First-principles data

crystal & symmetry & case & theory & remark & result \\
\hline
AlBNSb & R3m & - & PET-OMAD-S (machine-learned potential) & without LO-TO splitting & ω_max(Γ) 838 1/cm \\
orthorhombic Zr2N2ClBr & Pmm2, orthorhombic & - & PBE & doubtful & conduction-band effective mass 0.49 m₀ \\
trigonal Cd5ZnTe6 & P31m, trigonal & (0001) in-plane biaxial strain of -1% & r2SCAN & - & (0001) out-of-plane strain 0.772 % \\
hexagonal Ba6LiNaN2 & P-6m2, hexagonal & (0001) in-plane biaxial strain of +2% & PBEsol & - & mean atomic volume 42.0 A^3/atom \\